[revTPSS] TaSi3C4 (Amm2) (remark: doubtful: it includes the strain energy of another functional's geometry): ΔEf = 0.0 eV atom⁻¹
[MACE-MPA-0 (machine-learned potential)] LiNbPt2 (P4/mmm): ΔEf = -0.6 eV atom⁻¹